Simulation summary

1. B1 MgO, complex of a Li dopant on a Mg site and the H interstitial (Li_Mg–H_i), charge -1, spin 1/2, about C3v symmetry, nucleus: Mg with 1 H at 1.97 Å and 6 O at 2.10 to 2.14 Å, 1.97 Å from the atom with the most spin, mean of 3 alike: DFT-HSE06 (remark: this charge is never the stable one) ²⁵Mg NQCC 0.96 MHz, net spin within the atom's Voronoi cell -0.001 electrons, PAW-sphere s spin population of the atom -0.001 electrons, d-projected spin magnetization within the atom's PAW sphere 0.002 electrons
2. bare Pt(111), surface Pt atom (bonded to 9 Pt, and to Ge of the adsorbate; 0.1 Å above the adsorbate-free surface's top heavy atom) beside the adsorbed product of the step GeH4 → GeH3* + H*, coverage 0.94 per nm²: r2SCAN+rVV10 (remark: the program warned about the relaxation's electronic state; the product may have lower forms) lower end of the Pt–Pt bond-length range 2.76 Å, Pt-Pt bond length (max) 2.86 Å, interatomic distance of the Pt-Ge bond (substrate to adsorbate) 2.41 Å